When a Si dangling bond (backed by three O) with added Cl near the interface of SiO2 on Si(110) (d_int = 4.3 Å (in a-SiO2, from interface #2)) is calculated with HISS (remark: one site in one model; shallow levels aren't counted; a lower structure may be missing), the stable defect charge state q from VBM to CBM of Si is 0.00 e.